Crystal; Case; Functional; Remark; Result
clean TiN(100) surface; "tetrakis(dimethylamido)molybdenum adsorbed on a full inhibitor layer of bis(dimethylamino)dimethylsilane (bound by SiMe2(NMe2)2 → SiC4H12N* + C2H6N*; 1.1 per nm²), 1.78 nm² of surface per supercell"; transition-state theory on r2SCAN+rVV10; "not checked against measurements; its electronic state is in doubt; with estimated vibrations"; "activation energy for molecular desorption from the Arrhenius equation at 250 °C 0.66 eV; log10 of the pre-exponential factor for molecular desorption in s⁻¹ at 250 °C 18.6; log10(k_des/s⁻¹) for molecular desorption at 150 °C 10.8; log10(k_des/s⁻¹) for molecular desorption at 250 °C 12.3"
a-SiO₂ with a surface OH coverage of 4.1 per nm²; "bis(ethylcyclopentadienyl)ruthenium adsorbed on a full inhibitor layer of butyl(dimethylamino)dimethylsilane (bound by SiMe2(nBu)(NMe2) + H* → SiC6H15* + C2H7N; 2.1 per nm²), 1.45 nm² of surface per supercell"; transition-state theory on optB88-vdW//r2SCAN+rVV10; "not checked against measurements; one patch of a glass that a learned potential made; the slab has a lower form; with estimated vibrations"; "activation energy for molecular desorption from the Arrhenius equation at 250 °C 0.87 eV; log10(k_des/s⁻¹) for molecular desorption at 150 °C 7.9; log10(k_des/s⁻¹) for molecular desorption at 250 °C 9.9; log10(k_des/s⁻¹) for molecular desorption at 350 °C 11.2"
amorphous Al2O3 with 7.2 OH per nm²; "H2 adsorbed on a full inhibitor layer of (dimethylamino)trimethylsilane (bound by SiMe3(NMe2) + H* → SiC3H9* + C2H7N; 2.7 per nm²), 1.11 nm² cell"; transition-state theory on optB88-vdW//r2SCAN+rVV10; "r2SCAN+rVV10 missed its lab check on layers' densities and losses; one patch of a glass that a learned potential made; the slab has a lower form"; "activation energy for molecular desorption from the Arrhenius equation at 250 °C 0.07 eV; log10(k_des/s⁻¹) for molecular desorption at 150 °C 11.7; log10(k_des/s⁻¹) for molecular desorption at 250 °C 11.9; log10(k_des/s⁻¹) for molecular desorption at 350 °C 12.0; log10(k_des/s⁻¹) for molecular desorption at 450 °C 12.0"
bare Mo(110) slab; "MoCl5 adsorbed on a full inhibitor layer of methanesulfonic acid (bound by MeSO3H → CH3SO3* + ½ H2; 5.9 per nm²), less one molecule per cell,, 1.54 nm² of surface per supercell"; transition-state theory on optB88-vdW//r2SCAN+rVV10; "not checked against measurements; each molecule is taken to wait as the bound ion; the adsorbed precursor is ionized, so this holds only at about one per cell; the reference layer relaxed to a lower form; with estimated vibrations"; "activation energy for molecular desorption from the Arrhenius equation at 400 °C 2.54 eV; log10(k_des/s⁻¹) for molecular desorption at 250 °C -7.7; log10(k_des/s⁻¹) for molecular desorption at 400 °C -2.2; log10(k_des/s⁻¹) for molecular desorption at 550 °C 1.3"
amorphous Si3N4 with 4.3 NH2 and 4.3 NH per nm²; "tricarbonyl(2,3-dimethylbutadiene)ruthenium adsorbed on a full inhibitor layer of acetic acid (bound by AcOH + NH2* → C2H3O2* + NH3; 4.3 per nm²), 1.16 nm² cell"; transition-state theory on optB88-vdW//r2SCAN+rVV10; "not checked against measurements; one patch of a glass that a learned potential made; the slab has a lower form; with estimated vibrations"; "activation energy for molecular desorption from the Arrhenius equation at 250 °C 0.81 eV; log10(k_des/s⁻¹) for molecular desorption at 150 °C 8.8; log10(k_des/s⁻¹) for molecular desorption at 250 °C 10.6; log10(k_des/s⁻¹) for molecular desorption at 350 °C 11.9"
a-TiO₂ with a surface OH coverage of 4.1 per nm²; "H2O adsorbed on a full inhibitor layer of butanethiol (bound by BuSH + OH* → C4H9S* + H2O; 2.7 per nm²), 1.46 nm² of surface per supercell"; transition-state theory on HSE06-D3(BJ)//r2SCAN+rVV10; "r2SCAN+rVV10 missed its lab check on layers' densities and losses; one patch of a glass that a learned potential made"; "activation energy for molecular desorption from the Arrhenius equation at 250 °C 0.62 eV; log10(k_des/s⁻¹) for molecular desorption at 150 °C 8.5; log10(k_des/s⁻¹) for molecular desorption at 250 °C 9.9; log10(k_des/s⁻¹) for molecular desorption at 350 °C 10.9; log10(k_des/s⁻¹) for molecular desorption at 450 °C 11.5"
bare Ru(0001) slab; "NH3 adsorbed on a full inhibitor layer of acetic acid (bound by AcOH → C2H3O2* + ½ H2; 7.6 per nm²), 1.57 nm² of surface per supercell"; transition-state theory on r2SCAN+rVV10; "this method missed its lab check on layers' densities and losses; includes a rearrangement of the surface"; "activation energy for molecular desorption from the Arrhenius equation at 250 °C 0.49 eV; log10 of the pre-exponential factor for molecular desorption in s⁻¹ at 250 °C 17.7; log10(k_des/s⁻¹) for molecular desorption at 150 °C 11.8; log10(k_des/s⁻¹) for molecular desorption at 250 °C 12.9"
bare Pt(111) slab; butanethiol adsorbed, 1.07 nm² of surface per supercell; transition-state theory on rev-vdW-DF2//r2SCAN+rVV10; "this method missed its lab check on desorption; its electronic state is in doubt"; "activation energy for molecular desorption from the Arrhenius equation at 250 °C 1.61 eV; log10(k_des/s⁻¹) for molecular desorption at 150 °C -1.2; log10(k_des/s⁻¹) for molecular desorption at 250 °C 2.5; log10(k_des/s⁻¹) for molecular desorption at 350 °C 5.0; log10(k_des/s⁻¹) for molecular desorption at 450 °C 6.7"